DFT results

According to LDA, the (110) surface of HfAuCuZn in F-43m (4.5 Å film) has a density of states within about 0.2 eV of the Fermi level of 0.627 states/eV per atom.
According to HSE06, the RaCa<sub>2</sub>As<sub>2</sub>(10-11) surface in P-3m1 (film thickness 11.2 Å) has an ionization energy of 3.51 eV.
At the MS0 level, a (100) film of CeCu2Si2 (approx. thickness 8 Å, La instead of the outermost Ce) shows a work function of 3.74 eV.
At the HSE06 level, Cd substituting for Ga in LaAuGa2Al4 in P4/mmm (1 in 8) shows a substitution energy of 0.60 eV.
According to SevenNet-l3i5 (machine-learned potential), BaSrRu<sub>2</sub>O<sub>6</sub> in P6<sub>3</sub>/mmc (remark: doubtful: the cell and its end members may not have kept one structure) has an energy of mixing from BaRuO3 and SrRuO3 in the P63/mmc structure of -2.657 meV/atom.
At the r2SCAN+SOC level, the BaIr<sub>4</sub>Si<sub>4</sub>(001) surface in I4/m (film thickness 6.1 Å) (remark: doubtful: it includes the strain energy of another functional's geometry) shows a surface energy of 1.62 J/m2.
According to HSE06, K<sub>2</sub>H<sub>2</sub>AlOF<sub>5</sub> in Cmcm has a calculated widest gap near the Fermi level of 8.065 eV and a calculated gap between filled and empty levels of 8.065 eV.
According to PBEsol+D3, the rubidium trichlorostannate(100) surface in P2<sub>1</sub>/m (film thickness 22.0 Å) has an ionization energy of 5.62 eV.
According to r2SCAN+rVV10, a germanium-for-aluminum substitution (Ge<sub>Al</sub>) in AlTiNbO<sub>6</sub> in Cc (site fraction 1/4) has a substitution energy of 4.51 eV.
At the mBEEF level, the ScZrTe(101) surface in P4/nmm (film thickness 10.9 Å) shows a work function of 3.19 eV.
At the rVV10 level, SrThBr<sub>6</sub> in Pmma shows a formation energy of -2.19 eV/atom.
According to PET-MAD-S 1.6 (machine-learned potential), a lanthanum-for-barium substitution (La<sub>Ba</sub>) in Ba<sub>2</sub>N<sub>2</sub>At in P-1 (site fraction 1/12) has a substitution energy of -0.66 eV.
According to rMS-RPBEl, a film, in (001) orientation, of lithium ytterbium oxide (with a thickness of about 7 Å) (remark: 4f levels left out) has an electron affinity of 1.12 eV.
At the r2SCAN level, a phosphorus-for-carbon substitution (P<sub>C</sub>) (next to 3 Si and 1 W) in WSi<sub>5</sub>C<sub>6</sub> in P2 (site fraction 1/12) shows a lattice constant a of 4.477 Å, a lattice constant b of 4.489 Å, a lattice constant c of 7.168 Å, a mean distance from the doped site to its 4 nearest neighbours of 2.232 Å and a change in volume per atom of 4.381 %.
According to HSE06, a neutral Pd vacancy in Sc3Pd2In3 in P-62m (24-atom cell, from the pure elements) (remark: doubtful: it includes the strain energy of another functional's geometry) has a formation energy of 2.40 eV.
At the r2SCAN level, a nickel-for-silver substitution (Ni<sub>Ag</sub>) (5-fold site) in disilver hydrogen phosphate in P3<sub>1</sub>12 (site fraction 1/6) shows a substitution energy of 0.25 eV.
According to TASK, a film, in (100) orientation, of SrIr<sub>2</sub>Si<sub>2</sub> (film thickness ~8 Å, plane indexed on the ordered lattice) has a work function of 3.36 eV.
At the r2SCAN+SOC level, a tin-for-tungsten substitution (Sn<sub>W</sub>) in BaW<sub>4</sub>O<sub>12</sub> in Im-3m (site fraction 1/8) shows a density of states within about 0.4 eV of the Fermi level of 0.090 states/eV per atom.
At the MS2 level, SnPbSi<sub>6</sub>C<sub>4</sub>Ge<sub>4</sub> in Amm2 shows a density of states within about 0.4 eV of the Fermi level of 0.231 states/eV per atom.
According to MS1, a neutral vacancy on the antimony sublattice (V<sub>Sb</sub>) in HSbS<sub>2</sub> in P-1 (32-atom supercell, referenced to the pure elements) (remark: doubtful: it includes the strain energy of another functional's geometry) has a formation energy of 2.37 eV.
According to r2SCAN, Eu<sub>2</sub>Ca<sub>4</sub>Sn<sub>3</sub>Pb<sub>5</sub> in C2 has a net magnetic moment of 1.00 μB/atom.
According to PBEsol, YNi<sub>2</sub>Ge in P6<sub>3</sub>/mmc has a bulk modulus of 104 GPa.
At the SOGGA11 level, UPdSb<sub>2</sub> in P4/nmm shows a density of states within about 0.4 eV of the Fermi level of 1.707 states/eV per atom and a largest spin moment on one atom of 1.725 μB.
At the rVV10 level, a 2D sheet of TiMo<sub>2</sub>S<sub>5</sub>Se in Cm (1-layer) (remark: doubtful) shows an electron affinity of 5.93 eV.
According to MACE-MPA-0 (machine-learned potential), Bi substituting for Sn in Zn2SnSiN4 in I-4 (1 in 5) has a substitution energy of 2.19 eV.
According to HSE06, SrMo<sub>31</sub> in Fm-3m has a density of states within about 0.4 eV of the Fermi level of 0.447 states/eV per atom.
At the HSE06 level, the InGaTe<sub>2</sub>(101) surface in I4/mcm (film thickness 5.2 Å) shows a calculated band gap of 0.78 eV.
At the SevenNet-l3i5 (machine-learned potential) level, NbRuCu in I4mm shows an elastic constant C44 of 87.18 GPa and a Poisson's ratio (Hill average) of 0.365.
According to r2SCAN, Na3FeSiCO7 in P21/m (remark: not the ground state) has an elastic Debye temperature of 420.6 K.
At the SevenNet-l3i5 (machine-learned potential) level, V<sub>3</sub>Cr<sub>2</sub>Al in P4/mmm shows a volume of 13.2 Å³/atom.
At the PBEsol level, the neutral nitrogen interstitial (N<sub>i</sub>) in NiHg<sub>4</sub> in Im-3m (supercell size: 25 atoms) shows a density of states within about 0.4 eV of the Fermi level of 0.336 states/eV per atom.
At the HSE06 level, the (10-11) surface of AlB2-type VB2 in P6/mmm (11.7 Å film) (remark: doubtful: it includes the strain energy of another functional's geometry) shows a surface energy of 2.21 J/m2.